Calculations on a neutral nitrogen interstitial in Rh4Cu5 (I4/mmm) (27-atom cell, Rh-rich) with HSE (remark: doubtful: it includes the strain energy of another functional's geometry) yield a defect formation energy of 1.06 eV. Calculations on manganese substituting for palladium in B2 PdIn (1 in 16) with PBEsol+DMFT yield a max. long-lived d moment (PM state) of 3.508 μ_B and a max. d-shell μ_inst of 3.637 μ_B. With SevenNet-l3i5 (machine-learned potential), we obtain for a neutral vacancy on the oxygen sublattice (site 3 of 3) in Mg5ZnO6 (P-3m1) (48-atom cell, from the pure elements) a defect formation energy of 5.20 eV. With HSE, we obtain for the Mg4La2AuAg (110) surface (Amm2) (8.0 Å film) a calculated bandgap of 0.00 eV. With LDA, we obtain for Yb2GdIn3 (P-3m1) (remark: doubtful: it includes the strain energy of another functional's geometry) a formation energy referenced to the Pm-3m phases of YbIn and GdIn of 3.863 meV/atom. Calculations on silicon substituting for aluminum (next to 6 Al and 8 Ru) in Ru3AuAl4 (Pmmm) (1 in 16) with HSE yield an electronic DOS in a window of about ±0.4 eV centered on the Fermi energy of 0.135 states/eV per atom. With MVS, we obtain for P substituting for As (9-fold site) in HfCo6As4 (P-6m2) (1 in 12) an electronic DOS in a window of about ±0.4 eV centered on the Fermi energy of 0.714 states/eV per atom. Calculations on the (110) surface of TiSnS2Se2 (Imm2) (5.1 Å film) with HSE yield a calculated bandgap of 0.00 eV. Calculations on ZrSn2Se6 (P-31m) with SOGGA (remark: doubtful: it includes the strain energy of another functional's geometry) yield an E_form of -0.59 eV atom⁻¹. With GGA-PBEsol, we obtain for the MgCdZn2Te4 (11-20) surface (P3m1) (11.0 Å film) an electron affinity (EA) of 3.56 eV. Calculations on copper substituting for iron (13-fold site) in Fe2Si (P-62m) (1 in 18) with r²SCAN yield a unit-cell parameter a of 6.364 Å, a length of lattice vector c of 2.958 Å, an average nearest-neighbor distance at the 13-coordinate dopant site of 2.617 Å and a change in average atomic volume of 0.038 %. With r²SCAN+D3(BJ)-ATM, we obtain for Au substituting for In in wurtzite InAs (P63mc) (1 in 18) a calculated ε(lowest unoccupied) − ε(highest occupied) of 0.000 eV. Calculations on Ta2Te3 (P21/m) with SOGGA (remark: doubtful: it includes the strain energy of another functional's geometry) yield an E_form of -0.30 eV atom⁻¹. With r²SCAN+SOC, we obtain for W substituting for Bi in Ag2SnBiTe4 (P2/m) (1 in 4) (remark: doubtful: a missing or small moment may come from starting with too little spin, or none) an electronic DOS in a window of about ±0.4 eV centered on the Fermi energy of 0.327 states/eV per atom. With HSE12s, we obtain for a sheet of VCdI4 (C2/m) (2 layers) a calculated bandgap of 2.74 eV. With rev-vdW-DF2, we obtain for Ti2NbP (Cmcm) an electronic DOS in a window of about ±0.4 eV centered on the Fermi energy of 0.736 states/eV per atom. With HSE, we obtain for a sheet of Li2IrCl6 (R-3) (2 layers) (remark: doubtful) an electron affinity (EA) of 6.88 eV. With PET-OMAD-S (machine-learned potential), we obtain for Pd2Au4InSn7 (P1) (remark: doubtful: the cell and its end members may not have kept one structure) a formation energy referenced to the C2/m phases of PdAu2Sn4 and PdAu2In4 of 3.651 meV/atom. With HSE, we obtain for the PbS (010) surface (P21/m) (8.0 Å film) an IP of 5.11 eV. Measurements on PbS (Fm-3m) find an ionisation energy of 5 eV (photoemission threshold). Calculations on fluorine substituting for oxygen (5-fold site) in Mg6FeO8 (Fm-3m) (1 in 16) with GGA-PBEsol yield a unit-cell parameter a of 8.379 Å, an average nearest-neighbor distance at the 5-coordinate dopant site of 2.204 Å and a change in average atomic volume of 0.921 %. Calculations on Sc4CoRu3C8 (I-42m) with r²SCAN+rVV10 yield an electronic DOS in a window of about ±0.4 eV centered on the Fermi energy of 0.417 states/eV per atom and a formation energy referenced to the P4/nmm phases of ScRuC2 and ScCoC2 of -1.109 meV/atom. With GGA-PBEsol, we obtain for Sc4As2SbSe (P2/m) an electronic DOS in a window of about ±0.4 eV centered on the Fermi energy of 0.324 states/eV per atom. Calculations on Sn6GaBi (P4/mmm) with MACE-MPA-0 (machine-learned potential) yield a mean atomic volume of 27.1 Å³ per atom. Calculations on the Ga3N2P (10-10) surface (P31m) (5.1 Å film) with HSE yield a surface energy of 0.88 J/m^2. Calculations on iridium substituting for silicon in epsilon-FeSi (25% Ir) with BLYP (remark: doubtful: the moment doesn't fit the electron count, so bands are partly filled on this k-mesh) yield a total spin moment m_s of the cell of 6.665 μ_B and a largest atomic spin magnetic moment of 1.727 μ_B. With HSE, we obtain for Cd4ZrTiO8 (P2221) a median optical transition energy of 8.297 eV. Calculations on the Mg3V2O8 (0001) surface (R-3m) (9.1 Å film) with LDA yield an IP of 7.29 eV. With r²SCAN+rVV10, we obtain for FeCo2Ga (Fm-3m) an electronic DOS in a window of about ±0.4 eV centered on the Fermi energy of 0.447 states/eV per atom, an electron spin polarization in an energy window around E_F of -18.64 % and a largest atomic spin magnetic moment of 2.954 μ_B. With LDA, we obtain for InAu2SbBi2 (R3m) an electronic DOS in a window of about ±0.2 eV centered on the Fermi energy of 0.402 states/eV per atom. With PET-OMAD-S (machine-learned potential), we obtain for the Al2PAs (11-20) surface (P-6m2) (5.5 Å film) a surface energy of 0.55 J/m^2. With r²SCAN+D3(BJ)-ATM, we obtain for Y substituting for In in wolframite InTaO4 (P2/c) (1 in 4) a substitution energy of -5.35 eV. Calculations on sulfur substituting for tellurium (site 2 of 7) in Sn3Ge5SeTe7 (P1) (1 in 14) with MS-PBEl (remark: doubtful: it includes the strain energy of another functional's geometry) yield a substitution energy of 0.06 eV.